Q: What does GGA-PBEsol give for 4H-Si (+3% (11-20) biaxial strain)?
A: The E_strained − E_unstrained is 22.64 meV per atom and the avg. in-plane stress (+ = tension) is 5.824 GPa.

Task: estimate the r²SCAN result for NbTaO5 (Pmn21, orthorhombic) (uniaxially strained by -1.5% along [001]).
Answer: E_strained − E_unstrained 2.362 meV per atom and σ_uniaxial (tensile > 0) -3.470 GPa

Task: estimate the PET-OMAD-S (machine-learned potential) result for AlGa5P6 (Cm, monoclinic) (under +2.25% shear between [001] and [010]).
Answer: E_strained − E_unstrained 1.599 meV per atom and τ_shear 1.108 GPa

Q: What does GGA-PBE give for ordered In0.75Ga0.25N (P3m1, trigonal) (-1% (0001) biaxial strain)?
A: The E_strained − E_unstrained is 2.503 meV per atom and the avg. in-plane stress (+ = tension) is -2.580 GPa.

Q: What does SevenNet-0 (machine-learned potential) give for Sc2H3P3O9 (P63/m, hexagonal) (ε_biax = +3.6% in the (0001) plane, all other strains zero)?
A: The E_strained − E_unstrained is 4.711 meV per atom and the avg. in-plane stress (+ = tension) is 1.124 GPa.

Task: estimate the PBE+D3(BJ) result for VTaSe5 (Pm, monoclinic) (ε_biax = +2% in the (001) plane, all other strains zero).
Answer: E_strained − E_unstrained 2.374 meV per atom and avg. in-plane stress (+ = tension) 0.703 GPa

Task: estimate the MACE-MPA-0 (machine-learned potential) result for AlTi (P-6m2, hexagonal) (ε_biax = -3% in the (0001) plane, all other strains zero).
Answer: E_strained − E_unstrained 24.62 meV per atom and avg. in-plane stress (+ = tension) -8.678 GPa

Task: estimate the MEAM (force field) result for FeCo (P-6m2, hexagonal) (uniaxially strained by +2% along [0001]).
Answer: E_strained − E_unstrained 4.131 meV per atom and σ_uniaxial (tensile > 0) 5.774 GPa

Q: What does MEAM (force field) give for 10H-SiC (P3m1) (+1.2% biaxial strain in the (0001) plane)?
A: The E_strained − E_unstrained is 5.521 meV per atom and the avg. in-plane stress (+ = tension) is 7.018 GPa.

Task: estimate the GGA-PBEsol result for Mg6SeTe5 (Cmmm, orthorhombic) (ε_biax = +2.4% in the (001) plane, all other strains zero).
Answer: E_strained − E_unstrained 10.23 meV per atom and avg. in-plane stress (+ = tension) 2.575 GPa

Task: estimate the GGA-PBE result for a 2D sheet of Cd2PCl (+2.4% in-plane uniaxial strain perpendicular to the shortest lattice vector, other dimensions fixed).
Answer: E_strained − E_unstrained 2.450 meV per atom and uniaxial membrane stress (negative in compression) 1.017 N/m

Task: estimate the GGA-PBEsol result for ZnCs3Cl5 (I4/mcm, tetragonal) (uniaxially strained by +1.5% along [110]).
Answer: E_strained − E_unstrained 0.294 meV per atom and σ_uniaxial (tensile > 0) 0.252 GPa